When a neutral vacant Nb site in tetragonal NbHfO4 (No. 113) (supercell size: 24 atoms) is calculated with r²SCAN (remark: doubtful: a missing or small moment may come from starting with too little spin, or none), the DOS near EF (about ±0.4 eV) is 0.383 states/eV per atom. When vanadium replacing Ru in WC-type RuB (1/18 substitution) is calculated with GGA-PBEsol, the DOS near EF (about ±0.4 eV) is 0.353 states/eV per atom. When Ga replacing In in orthorhombic In2Pt8P (No. 65) (1/6 substitution) is calculated with GGA-PBEsol, the DOS near EF (about ±0.4 eV) is 0.451 states/eV per atom. When neutral antisite Mg on the Sc sublattice in tetragonal InSc2MgN (No. 123) (supercell size: 30 atoms) is calculated with GGA-PBEsol, the DOS near EF (about ±0.4 eV) is 0.313 states/eV per atom. We ran r²SCAN on rhombohedral PdMo3Se8 (No. 148) and found that its DOS near EF (about ±0.4 eV) is 0.299 states/eV per atom, its spin polarization ratio near the Fermi energy is -45.91 %, its highest spin moment of any atom is 1.630 μ_B and its PdSe2–MoSe2 mixing energy (Pa-3 endmembers as reference) is -5.829 meV/atom. When Cl substituting for O (next to 4 La) in La2Ir2O7 (Fd-3m) (1 in 28) is calculated with HSE06, the DOS near EF (about ±0.4 eV) is 0.273 states/eV per atom. When Cd replacing Cu in tetragonal CuAgSc4 (No. 123) (1/4 substitution) is calculated with HSEsol, the DOS near EF (about ±0.4 eV) is 0.749 states/eV per atom, the spin polarization ratio near the Fermi energy is 10.03 % and the highest spin moment of any atom is 0.498 μ_B. When a neutral Mo vacancy (site 2 of 3) in W4Mo3CrC8 (Amm2) (32-atom cell) is calculated with r²SCAN, the DOS near EF (about ±0.4 eV) is 0.268 states/eV per atom. We ran GGA-PBEsol on a neutral vacant Ta site in rhombohedral TaHfC2 (No. 166) (supercell size: 28 atoms) and found that its DOS near EF (about ±0.4 eV) is 0.241 states/eV per atom. When tetragonal SnAgMg (No. 139) is calculated with r²SCAN+rVV10, the DOS near EF (about ±0.4 eV) is 0.330 states/eV per atom. When Li replacing Al (next to 6 Al and 8 Ru) in tetragonal Al3Ru2 (No. 139) (1/15 substitution) is calculated with HSE06, the DOS near EF (about ±0.4 eV) is 0.228 states/eV per atom. We ran r²SCAN on Cd replacing In (next to 6 Pd) in trigonal In2Pd3PtY2 (No. 156) (1/8 substitution) and found that its DOS near EF (about ±0.4 eV) is 0.506 states/eV per atom. We ran r²SCAN on monoclinic InY4S2 (No. 11) and found that its DOS near EF (about ±0.4 eV) is 0.585 states/eV per atom. When Cu substituting for Au in La2AuGa7 (P-4m2) (1 in 4) is calculated with GGA-PBEsol, the DOS near EF (about ±0.4 eV) is 0.314 states/eV per atom. When Br replacing Te (next to 3 Ta) in trigonal TaHfS2Te2 (No. 156) (doped with 12.5% bromine) is calculated with r²SCAN+D3(BJ), the DOS near EF (about ±0.4 eV) is 0.391 states/eV per atom. We ran BEEF-vdW on Sb replacing Si (4-fold site) in orthorhombic Zn4CuCa2Si3 (No. 21) (1/9 substitution) and found that its DOS near EF (about ±0.4 eV) is 0.270 states/eV per atom.